Simulation summary

Crystal & Symmetry & Case & Method & Remark & Mean electron effective mass [electron masses] \\
\hline
PNCl2 & Cmc21 & - & MS1 & - & 1.73 \\
ordered PbCd0.5Hg0.5S1.5Se0.5 & R3m & superlattice, 1/1 stacking & GGA-PBEsol & doubtful: the gap is so narrow that the bands may be inverted & 0.20 \\